| formula | symmetry | functional | net magnetic moment [μB/atom] |
|---|---|---|---|
| Mn$_{2}$Pd$_{3}$Au$_{3}$ | Pmmm | HSE06 | 1.19 |